Computed values

## Mn2ZnAl (P4/mmm), (110) surface, 3.8 Å film
PBE results
density of states within about 0.2 eV of the Fermi level: 0.965 states/eV per atom
spin polarisation near the Fermi level: -51.74 %
largest spin moment on one atom: 3.382 μB